Compound & Space group & System & expt. & Functional & Remark & Result \\
\hline
B$_2$CCeOs$_2$ & I4/mmm & (112) slab & - & r²SCAN & - & vacuum work function 4.17 eV \\
CuDyOSe & P4/nmm & - & - & r²SCANh & 4f levels left out & calculated minimum vertical gap between the valence and conduction bands 2.40 eV \\
PtSnBr6 & R3 & - & - & r²SCAN+rVV10 & - & atomic volume 30.7 Å³ per atom \\
NbPuC$_2$ & No. 141 & - & - & r²SCAN & - & ΔE$_f$ -0.37 eV per atom \\
Co$_2$O$_5$Rb$_3$ & P1 & - & - & r²SCAN+U & - & D$_{calc}$ 4.23 g/cc; E$_{compound}$ − E$_{competing}$ phases 41 meV per atom \\
KSbSe$_2$ & P$\bar{1}$ & - & - & HSEsol & - & net spin moment 0.00 μB/atom \\
Cd$_4$S$_6$Si & Cc & - & - & r²SCANh & - & ΔE$_f$ -0.84 eV per atom \\
W & Im-3m & - & density = 19.3 g/cm³ (bcc, wire), cohesive energy = 8.9 eV per atom (bcc) & PBE & - & D$_{calc}$ 18.92 g/cc; E$_{compound}$ − E$_{competing}$ phases -1 meV per atom; crystal binding energy relative to isolated atoms 8.40 eV per atom; density of states at the Fermi level 0.43 per eV per atom \\